amorphous indium-gallium oxide (1:2 In:Ga), O atom (bonded to 1 In and 2 Ga; 1.86 Å from the defect) at an O vacancy holding two H (charge +2; as one H on metal and a hydroxyl; the missing O was bonded to 2 Ga; nearest metals Ga at 1.8 Å, Ga at 2.0 Å, Ga at 2.7 Å, In at 3.3 Å and In at 3.5 Å) | LAK on r2SCAN geometries (remark: such values missed their lab check; a learned potential made the glass) | ¹⁷O NMR quadrupolar coupling parameter C_Q: 3.94 MHz
α-quartz SiO2(10-10) with 7.6 vicinal silanols per nm², etch step (*O)SiF3 + HF(g) → *OH + SiF4(g) (HF breaking the last Si-O back bond, with a neighbouring group of the surface as the proton's relay; once the site has reacted with 2 HF), 1.31 nm² cell | r2SCAN+rVV10 (remark: other bonds change too; the saddle covers only a later part of the step) | ΔE_ZPE, adsorbed reactant to TS: 0.03 eV | ZPE correction to the transition-state energy relative to the separated reactants: 0.11 eV
defect complex of an oxygen vacancy and an added nitrogen atom near the a-Al2O3/a-InGaZnO4 heterointerface, 6.6 angstroms inside the InGaZnO4 (amorphous) from interface 2 | HSE06 hybrid DFT (remark: one site in one model; its depth differs with its charge) | net spin moment of the cell at charge +2: 1 μ_B | N–O bond length, the shortest bond of the N atom, in charge state +2: 1.342 Å | intrinsic atomic orbital charge, N atom, q = +2: -0.36 e | largest Hirshfeld atomic magnetic moment, on N, in charge state +2: 0.60 μ_B
(100) ScF3 at the fivefold site, reaction Sc* + F* + CF3COOH(g) → Sc(CF3COO)* + HF(g) at a top Sc atom (originally bonded to 5 F), 1.62 nm² surface cell | RPBE//r2SCAN+rVV10 (remark: not checked against measurements; includes a rearrangement of the surface) | reaction energy for uptake of the ligand: -0.18 eV